Calculated properties

## Zr3Pd4Cd [Im-3m]
r2SCAN results
volume: 18.2 Å³/atom

## NaGaH3 [No. 147]
r2SCAN results
volume: 14.8 Å³/atom

## Mn3Ni2Ga [No. 47]
r2SCAN results
formation energy: -0.26 eV/atom

## HfCr2 [P63/mmc]
r2SCAN results
formation energy: 0.10 eV/atom

## Zr2SiB2 [No. 187]
PBE results
density: 5.62 g/cm³
energy above competing phases: 164 meV/atom
cohesive energy: 6.72 eV/atom
states at Fermi level: 0.24 per eV per atom

## TiTa2Co4RuB2 [P4/mbm]
r2SCAN results
theoretical band gap: 0.00 eV

## KSr2I4Br [I4/mcm], gap: HSE06
the Bethe-Salpeter equation (on r²SCAN's bands, from HSE06's gap) results
photon energy of the first bright exciton (counted from HSE06's gap): 3.95 eV

## Na2CdO2 [No. 9]
r²SCAN+U results
formation energy: -1.39 eV/atom

## UIrPN [No. 129]
r2SCAN results
density: 12.86 g/cm³
energy above competing phases: -85 meV/atom
cohesive energy: 6.48 eV/atom
states at Fermi level: 0.27 per eV per atom

## TiFePt2 [No. 123], kelvin: 600
PBEsol+DMFT at 600 K results
magnetic ions' share of the states at the poorer edge of the gap by DMFT, taken as 0 if there is no gap or a wide band sets it: 0.0 %

## BaAs3 [No. 12]
PBE results
density: 5.31 g/cm³
energy above competing phases: -16 meV/atom
cohesive energy: 3.34 eV/atom
states at Fermi level: 0.09 per eV per atom

## Li4NiFe3O8 [Cm]
r2SCAN results
density: 3.69 g/cm³
energy above competing phases: 40 meV/atom
cohesive energy: 4.78 eV/atom

## double perovskite Sr2CdTeO6
r2SCAN results
volume: 13.8 Å³/atom

## InRh(BO3)2 [No. 148]
HSE06 results
theoretical least direct gap: 4.13 eV

## NiPd2O4 [No. 227]
r2SCAN results
net magnetic moment: 0.00 μB/atom

## Ra3Fe4CrO12 [No. 5]
PBE+U results
formation energy: -2.22 eV/atom